Computed values

Q: What does r2SCAN meta-GGA give for intermetallic LiIrSn (space group Cmcm, no. 63)?
A: The crystallographic density Dx is 9.80 g/cm3, the E_coh is 4.30 eV atom⁻¹ and the total density of states (TDOS) at EF is 0.265 per eV per atom.

Task: estimate the r²SCAN+rVV10 result for Hg2TaOF5 (space group P1, no. 1).
Answer: crystallographic density Dx 7.72 g/cm3 and E_coh 4.45 eV atom⁻¹